reaction Co(iPr-amd)* + H* → Co* + HiPr-amd* on Al/Co-terminated CoAl(110), HiPr-amd: N,N'-diisopropylacetamidine, iPr-amd: N,N'-diisopropylacetamidinate / rev-vdW-DF2 (remark: the saddle is only one stage's, and another may be higher; DFT didn't follow the whole path) / d_TS(Co-N), breaking bond 2.05 Å / N-H separation at the saddle point for the nascent bond 1.44 Å / absolute value of the transition-state imaginary frequency, frozen slab 1204 cm⁻¹ / net charge on the adsorbate at the saddle point (Bader partitioning) -0.63 e / ZPE(TS) − ZPE(reactant state) -0.03 eV
the aqueous conversion of [GeCl(OH)3] (tetrahedral, singlet) to [GeCl(OH)3(H2O)] (trigonal bipyramidal, singlet), balanced by liquid water / ωB97M-V/SMD//B3LYP-D4 with 12 explicit outer waters and a learned potential's vibrations (remark: not checked against measurements; unsure by about 10 kJ/mol) / standard Gibbs free energy change at 25 °C 13.0 kJ/mol
otherwise H-covered Si(001)-2×1, band of the rock of SiH2 bonded to Cl and Si (mixed with the motion of the slab's own bonds; one mode per cell) at the reacting site after the step SiH2Cl2(g) → SiH2Cl* + Cl* (at the two atoms of one dimer (bare Si and bare Si)), 2.4 nm² cell / rev-vdW-DF2 (remark: the product may have lower forms) / harm. freq. 460 cm⁻¹
polar dissociation of an isolated PFCl2 molecule to PFCl⁺ and Cl⁻ by electron impact / B2GP-PLYP-D3(BJ)//ωB97X-D3(BJ) (remark: not checked against measurements) / thermochemical threshold E_th(0 K) 8.58 eV